r2SCAN+rVV10 predicts that RbIn3S5 (P2/m) has a modulus of elasticity in shear of 20.0 GPa, an elastic modulus of 52.0 GPa, a Poisson ratio (ν) of 0.30, a D_calc of 4.44 g/cm^3, a bulk modulus −V(∂P/∂V) of 42.4 GPa and an elastic anisotropy index Aᵁ of 1.5.